hybrid DFT (HSE06) gives NpPdCsSe3 (space group Cmcm) a calculated band gap of 0.0 eV.

hybrid DFT (HSE06) gives Ho2O3 (space group C2/m) (remark: 4f levels left out) a calculated band gap of 5.6 eV. Measurements on Ho2O3 (Ia-3) find a band gap of 5.42 eV.

hybrid DFT (HSE06) gives Cs3BiSe3 (space group P213) a calculated band gap of 2.8 eV.

r2SCAN+U+rVV10 predicts that VSn2Cl6 (space group P21/c) has a calculated band gap of 2.2 eV.

hybrid DFT (HSE06) gives PdMnTe3 (space group Pm) a calculated band gap of 0.0 eV.

hybrid DFT (HSE06) predicts that Ti3N2S (space group P63/mmc) has a calculated band gap of 0.0 eV.

DFT (r2SCAN) predicts that V3Mg2Cu2KO12 (space group C2/c) has a calculated band gap of 1.0 eV.

hybrid DFT (HSE06) gives C4H10N2 (space group P21/c) a calculated band gap of 6.2 eV.

hybrid DFT (HSE06) predicts that PdBi2O4 (space group P4/ncc) has a calculated band gap of 1.5 eV.

DFT (r2SCAN) gives Cu2Y2Te (space group P-6m2) a calculated band gap of 0.0 eV.

r2SCAN+U predicts that FeNa3O4 (space group P2/c) has a calculated band gap of 1.4 eV.

DFT (r2SCAN) predicts that Ca10Sr2Ba (space group Fmmm) has a calculated band gap of 0.0 eV.

hybrid DFT (HSE06) gives CsSbS2 (space group P21/c) a calculated band gap of 2.6 eV.

hybrid DFT (HSE06) gives CoFeCrO4 (space group P4122) a calculated band gap of 2.7 eV.

hybrid DFT (HSE06) predicts that ZnBa3ON2 (space group P4/mmm) has a calculated band gap of 1.3 eV.

DFT (r2SCAN) predicts that PtSc2Si2 (space group Immm) has a calculated band gap of 0.0 eV.

r2SCAN+U gives Cr2Mn3Ca2Ba7O20 (space group C2/m) a calculated band gap of 0.6 eV.

hybrid DFT (HSE06) predicts that Cs3ErP2O8 (space group P-3m1) (remark: 4f levels left out) has a calculated band gap of 6.7 eV.

hybrid DFT (HSE06) gives AmAgBr6 (space group C2/m) a calculated band gap of 0.5 eV.

hybrid DFT (HSE06) gives Pt2Ba6Se (space group R3) a calculated band gap of 0.0 eV.

hybrid DFT (HSE06) gives CeLiNa2I6 (space group R3) a calculated band gap of 4.2 eV.

hybrid DFT (HSE06) gives C12H13NO (space group P21) a calculated band gap of 2.8 eV.

hybrid DFT (HSE06) predicts that K2RuO6H6 (space group P-1) has a calculated band gap of 2.3 eV.

DFT (r2SCAN) predicts that Sn2AgPdSr (space group I-4m2) has a calculated band gap of 0.0 eV.

DFT (r2SCAN) predicts that ZrMgP (space group P4/nmm) has a calculated band gap of 0.0 eV.

hybrid DFT (HSE06) predicts that Y2CaS3 (space group P-3m1) has a calculated band gap of 0.0 eV.

hybrid DFT (HSE06) predicts that Ce3Ag4Sn4 (space group Immm) has a calculated band gap of 0.0 eV.

hybrid DFT (HSE06) gives PtGe2Te2S2 (space group C2/m) a calculated band gap of 0.5 eV.

DFT (r2SCAN) gives SnFeSc2Si (space group C2/m) a calculated band gap of 0.0 eV.

DFT (r2SCAN) gives YPd4ZnAl2 (space group R-3m) a calculated band gap of 0.0 eV.

hybrid DFT (HSE06) gives KRbGeI4 (space group I4mm) a calculated band gap of 1.2 eV.

r2SCAN+U+rVV10 predicts that RbTlMnBr4 (space group P21/m) has a calculated band gap of 4.0 eV.